Simulation summary

At the TPSS level, tetragonal Ba<sub>2</sub>CuBr<sub>6</sub> [No. 139] shows a mean density of states in a window of roughly ±0.2 eV centred on E<sub>F</sub> of 0.348 states/eV per atom. According to LDA, BeHgSi2N4 [C222] has a mean density of states in a window of roughly ±0.2 eV centred on E<sub>F</sub> of 0.192 states/eV per atom. At the GGA-PBEsol level, rhombohedral Cd<sub>3</sub>ZnS<sub>2</sub>Se<sub>2</sub> [No. 166] (remark: doubtful) shows a mean density of states in a window of roughly ±0.2 eV centred on E<sub>F</sub> of 0.226 states/eV per atom. According to BEEF-vdW, Zr3Rh2PdAlIn2 [Amm2] (+1% biaxial strain in the (001) plane) has a mean density of states in a window of roughly ±0.2 eV centred on E<sub>F</sub> of 0.555 states/eV per atom. At the OFR2 level, orthorhombic Sc<sub>3</sub>Ni [No. 63] (-4.5% equibiaxial strain in (001)) shows a mean density of states in a window of roughly ±0.2 eV centred on E<sub>F</sub> of 1.208 states/eV per atom. According to r2SCAN+rVV10, rhombohedral WMo<sub>2</sub>Ni [No. 166] has a mean density of states in a window of roughly ±0.2 eV centred on E<sub>F</sub> of 0.864 states/eV per atom and a mean Fermi speed of 4.496 10⁵ m/s. According to OFR2, TlGeTe3 [P21/m] (at 1 GPa) (remark: doubtful: the cells may differ in a second way, such as a distortion that only some of them made, so their differences needn't come from the stated change) has a mean density of states in a window of roughly ±0.2 eV centred on E<sub>F</sub> of 0.412 states/eV per atom. According to WC, A15 Nb<sub>3</sub>Ir has a mean density of states in a window of roughly ±0.2 eV centred on E<sub>F</sub> of 0.661 states/eV per atom. According to SOGGA, Lu2Fe2O3Se2 [I4/mmm] has a mean density of states in a window of roughly ±0.2 eV centred on E<sub>F</sub> of 0.529 states/eV per atom, a spin polarization around the Fermi energy of -45.92 % and a maximum local spin moment of 2.753 μ_B. At the LDA level, tetragonal Na<sub>5</sub>CuN<sub>2</sub> [No. 139] (+1% [001] uniaxial strain, lateral dimensions fixed) shows a mean density of states in a window of roughly ±0.2 eV centred on E<sub>F</sub> of 0.393 states/eV per atom, an E<sub>strained</sub> − E<sub>unstrained</sub> of 0.691 meV/atom and a stress along the uniaxial loading direction (positive for tension) of 1.210 GPa. According to LDA, rhombohedral Ru<sub>2</sub>RhNi<sub>2</sub>Ga<sub>5</sub> [No. 166] (uniaxial strain ∥ [0001]: -1%) has a mean density of states in a window of roughly ±0.2 eV centred on E<sub>F</sub> of 0.407 states/eV per atom, an E<sub>strained</sub> − E<sub>unstrained</sub> of 1.005 meV/atom and a stress along the uniaxial loading direction (positive for tension) of -2.519 GPa. According to r2SCAN+SOC, tetragonal LaW<sub>2</sub>SiGeC [No. 99] (at the lattice parameters of LaCr<sub>2</sub>SiGeC) has a mean density of states in a window of roughly ±0.2 eV centred on E<sub>F</sub> of 0.448 states/eV per atom.